First-principles data

r2SCAN+rVV10 predicts that a Pca2_1 HfO2 (011) slab in vacuum (8 cation layers) (polar axis c, at +1.5% biaxial strain, bare) (remark: not checked against measurements; it may have no barrier to the lower form; only metastable) has a mean d(M–O_2c) at the P⁻ surface of 2.01 Å, a mean net atomic charge from Bader analysis for oxygen bonded to 2 cations on the face at the negative end of the polarisation of -1.25 e, a mean d(M–O_3c) at the P⁻ surface of 2.12 Å and a mean net atomic charge from Bader analysis for oxygen bonded to 3 cations on the face at the negative end of the polarisation of -1.31 e. r2SCAN+rVV10 predicts that a Pca2_1 Hf0.5Zr0.5O2 (111) slab in vacuum (2 cation layers) (polar axis c, Hf and Zr in alternate planes, with 1 × (OH⁻ added on the positive face and H⁺ added on the negative face) per 45 Å² cell) (remark: not checked against measurements) has a mean M–(μ_2-O) bond distance on the face with positive bound charge of 2.00 Å, an average q_Bader of O bound to 2 cations (P+ face) of -1.26 e, a mean M–(μ_3-O) bond distance on the face with positive bound charge of 2.17 Å, an average q_Bader of O bound to 3 cations (P+ face) of -1.32 e, a mean M–(μ_4-O) bond distance on the face with positive bound charge of 2.19 Å and an average q_Bader of O bound to 4 cations (P+ face) of -1.34 e. r2SCAN+rVV10 predicts that a Pca2_1 ZrO2 (011) slab in vacuum (4 cation layers) (polar axis c, 1×2 cell, with 1 × (O²⁻ added on the positive face and O²⁻ taken off on the negative face) per 76 Å² cell, faces named by its polarization as cut) (remark: not checked against measurements; the film left that phase as it relaxed, and what it became depends on the search) has a mean d(M–O_2c) at the P⁻ surface of 2.06 Å, a mean net atomic charge from Bader analysis for oxygen bonded to 2 cations on the face at the negative end of the polarisation of -1.34 e, a mean d(M–O_3c) at the P⁻ surface of 2.13 Å and a mean net atomic charge from Bader analysis for oxygen bonded to 3 cations on the face at the negative end of the polarisation of -1.31 e.